Simulation summary

## (010)-oriented Mn5Si surface in Cmmm, terminated by 2 Mn over 2 Mn and Mn
r2SCAN meta-GGA results
work function Φ: 4.23 eV

## SrSiN2 in P21/c, Sr_i center
r²SCAN with HSE06 band edges results
remark: further charges may be stable
zero-phonon energy for hole capture at a centre of charge +1: 3.08 eV
Franck–Condon relaxation energy on hole trapping by the +1 charge state: 0.95 eV
peak emission energy Eem for hole capture at charge +1 (if radiative): 2.13 eV
luminescence band width at room temperature for capture of a hole by the defect with charge +1: 0.57 eV

## Cu2MgSiSe2S2 in Fmm2, electron self-trapping
r2SCAN meta-GGA results
remark: no self-trapped carrier was found
energy gain of the trapped state over the delocalized state: 0.00 eV

## Ag2InBS4 in I-4, V_Ag center, site 2c at 0 0.5 0.25
HSE06 hybrid DFT results
ε(-/0) − Ev: 0.11 eV
Ec − ε(-/0): 2.04 eV

## (001)-oriented La2Mg4IrPd surface in Amm2, terminated by half a layer of La over 2 Mg and Ir
r2SCAN meta-GGA results
work function Φ: 3.03 eV

## Al4SnSe7 in Pc, Sb on Sn's site
r²SCAN+rVV10 with HSE06 band edges results
remark: further charges may be stable
zero-phonon energy for hole capture at a centre of charge -1: 1.81 eV
Franck–Condon relaxation energy on hole trapping by the -1 charge state: 0.81 eV
mean phonon energy of the q → q + 1 hole-capture transition with q = -1: 22 meV
classical activation barrier to radiationless hole capture at a centre of charge -1: 0.31 eV
peak emission energy Eem for hole capture at charge -1 (if radiative): 1.00 eV
luminescence band width at room temperature for capture of a hole by the defect with charge -1: 0.49 eV

## K2Hg2PtCl8 in C2/m
r²SCAN+rVV10 results
formation energy relative to the convex hull: 12 meV atom⁻¹
energy of cohesion: 2.80 eV atom⁻¹
ρ_calc: 4.73 g/cc
ΔEf with SOC: -1.264 eV atom⁻¹

## BaGeO3 in P212121, interstitial O
HSE06 hybrid DFT results
remark: further charges may be stable
ε(+/2+) − Ev: 0.18 eV
Ec − ε(+/2+): 5.31 eV
ε(0/+) − Ev: 1.28 eV
Ec − ε(0/+): 4.21 eV
ε(2-/0) − Ev: 3.20 eV
Ec − ε(2-/0): 2.29 eV